Calculated properties

We ran r2SCAN with HSE06's shift on melt-quenched amorphous germanium-phosphorus-tellurium-selenium (11 at.% Ge, 15 at.% P, 39 at.% Te and 35 at.% Se) (remark: a learned potential made the glass; this method failed a lab check: Tauc gap, between like materials) and found that its computed Tauc gap energy E_T is 0.927 eV. We ran r2SCAN with HSE06's shift on melt-quenched amorphous Al18.6Si18.6O57.7N5 (remark: a learned potential made the glass) and found that its computed Tauc gap energy E_T is 5.93 eV and its refractive index at 633 nm is 1.602. We ran r2SCAN with HSE06's shift on melt-quenched amorphous Si27.7B7.9Al3.3Ca2.5O26.4N32.2 (remark: a learned potential made the glass) and found that its computed Tauc gap energy E_T is 4.83 eV and its refractive index at 633 nm is 1.799. When melt-quenched amorphous Si21.1Al12.5Y2.1O64.2 is calculated with r2SCAN with HSE06's shift (remark: a learned potential made the glass), the computed Tauc gap energy E_T is 6.46 eV and the refractive index at 633 nm is 1.550. We ran r2SCAN with HSE06's shift on amorphous Si50K26Na24 oxide (remark: a learned potential made the glass) and found that its computed Tauc gap energy E_T is 5.23 eV and its refractive index at 633 nm is 1.495. We ran r2SCAN with HSE06's shift on a-SiAlOx (Si:Al = 62:38) (remark: a learned potential made the glass) and found that its computed Tauc gap energy E_T is 6.59 eV and its refractive index at 633 nm is 1.504. We ran r2SCAN with HSE06's shift on amorphous Ba25Pb25Te50 oxide (remark: a learned potential made the glass) and found that its computed Tauc gap energy E_T is 3.67 eV and its refractive index at 633 nm is 2.032. When amorphous Ge10Te75Se15 is calculated with r2SCAN with HSE06's shift (remark: a learned potential made the glass; this method failed a lab check: Tauc gap, between like materials), the computed Tauc gap energy E_T is 0.650 eV. We ran r2SCAN with HSE06's shift on melt-quenched amorphous Si27.2Al12.5Y2.1O22.1N36.1 (remark: a learned potential made the glass) and found that its computed Tauc gap energy E_T is 4.98 eV and its refractive index at 633 nm is 1.903. We ran r2SCAN with HSE06's shift on melt-quenched amorphous gallium-germanium-tellurium-selenium (25 at.% Ga, 40 at.% Ge, 5 at.% Te and 30 at.% Se) (remark: a learned potential made the glass; this method failed a lab check: Tauc gap, between like materials) and found that its computed Tauc gap energy E_T is 0.940 eV. When melt-quenched amorphous Si19.8Al16.2O64 is calculated with r2SCAN with HSE06's shift (remark: a learned potential made the glass), the computed Tauc gap energy E_T is 6.38 eV and the refractive index at 633 nm is 1.546. When melt-quenched amorphous Al27.6Y12.4O60 is calculated with r2SCAN with HSE06's shift (remark: a learned potential made the glass), the computed Tauc gap energy E_T is 5.73 eV and the refractive index at 633 nm is 1.781. When melt-quenched amorphous Y14.3Si12Al11.3O62.4 is calculated with r2SCAN with HSE06's shift (remark: a learned potential made the glass), the computed Tauc gap energy E_T is 6.20 eV and the refractive index at 633 nm is 1.754. When amorphous Nb81La19 oxide is calculated with r2SCAN with HSE06's shift (remark: a learned potential made the glass), the computed Tauc gap energy E_T is 4.35 eV. We ran r2SCAN with HSE06's shift on melt-quenched amorphous germanium-antimony-tellurium-selenium (20 at.% Ge, 5 at.% Sb, 27 at.% Te and 48 at.% Se) (remark: a learned potential made the glass; this method failed a lab check: Tauc gap, between like materials) and found that its computed Tauc gap energy E_T is 1.25 eV. We ran r2SCAN with HSE06's shift on amorphous Si86Mg14 oxynitride with 25% N (remark: a learned potential made the glass) and found that its computed Tauc gap energy E_T is 5.77 eV and its refractive index at 633 nm is 1.647. We ran r2SCAN with HSE06's shift on melt-quenched amorphous B18.7Al14.4Si10.5O28.2N28.2 (remark: a learned potential made the glass) and found that its computed Tauc gap energy E_T is 4.96 eV and its refractive index at 633 nm is 1.768. We ran r2SCAN with HSE06's shift on melt-quenched amorphous Si24.2Al10.1Ca6O40N19.7 (remark: a learned potential made the glass) and found that its computed Tauc gap energy E_T is 5.41 eV and its refractive index at 633 nm is 1.738. When melt-quenched amorphous Si27.9Y12.5O29.8N29.8 is calculated with r2SCAN with HSE06's shift (remark: a learned potential made the glass), the computed Tauc gap energy E_T is 4.61 eV and the refractive index at 633 nm is 1.926. We ran r2SCAN with HSE06's shift on melt-quenched amorphous Hf28.2Sc12.1O29.8N29.8 (remark: a learned potential made the glass) and found that its computed Tauc gap energy E_T is 3.27 eV and its refractive index at 633 nm is 2.462. When melt-quenched amorphous Si36.8Zr2.3O26.2N34.7 is calculated with r2SCAN with HSE06's shift (remark: a learned potential made the glass), the computed Tauc gap energy E_T is 3.90 eV and the refractive index at 633 nm is 1.845. When melt-quenched amorphous Ti30Si3.3O66.7 is calculated with r2SCAN with HSE06's shift (remark: a learned potential made the glass), the computed Tauc gap energy E_T is 4.05 eV and the refractive index at 633 nm is 2.349. When melt-quenched amorphous Si26.6Al4.4P2.7O66.4 is calculated with r2SCAN with HSE06's shift (remark: a learned potential made the glass), the computed Tauc gap energy E_T is 7.37 eV and the refractive index at 633 nm is 1.492. When melt-quenched amorphous In2Ge5S3 is calculated with r2SCAN with HSE06's shift (remark: a learned potential made the glass; this method failed a lab check: Tauc gap, between like materials), the computed Tauc gap energy E_T is 0.461 eV. We ran r2SCAN with HSE06's shift on melt-quenched amorphous Si25.1Al14.1O39.5N21.3 (remark: a learned potential made the glass) and found that its computed Tauc gap energy E_T is 5.36 eV and its refractive index at 633 nm is 1.747. We ran r2SCAN with HSE06's shift on melt-quenched amorphous Bi10.4Nb10Ti9.3Hf3.7O66.6 (remark: a learned potential made the glass) and found that its computed Tauc gap energy E_T is 3.80 eV and its refractive index at 633 nm is 2.325. When melt-quenched amorphous La18.7Hf13.4Bi5.2O62.7 is calculated with r2SCAN with HSE06's shift (remark: a learned potential made the glass), the computed Tauc gap energy E_T is 4.11 eV and the refractive index at 633 nm is 2.119. When melt-quenched amorphous La13.6Hf13.2Zr10.9O49.9N12.5 is calculated with r2SCAN with HSE06's shift (remark: a learned potential made the glass), the computed Tauc gap energy E_T is 3.70 eV and the refractive index at 633 nm is 2.227. We ran r2SCAN with HSE06's shift on amorphous Ta51Bi36La13 oxide (remark: a learned potential made the glass) and found that its computed Tauc gap energy E_T is 4.24 eV and its refractive index at 633 nm is 2.192. When amorphous Hf71Nb29 oxide is calculated with r2SCAN with HSE06's shift (remark: a learned potential made the glass), the computed Tauc gap energy E_T is 4.25 eV and the refractive index at 633 nm is 2.181. When melt-quenched amorphous PTeSe8 is calculated with r2SCAN with HSE06's shift (remark: a learned potential made the glass; this method failed a lab check: Tauc gap, between like materials), the computed Tauc gap energy E_T is 1.30 eV. When melt-quenched amorphous Ta25.6Bi4.2O70.2 is calculated with r2SCAN with HSE06's shift (remark: a learned potential made the glass), the computed Tauc gap energy E_T is 4.49 eV and the refractive index at 633 nm is 2.142.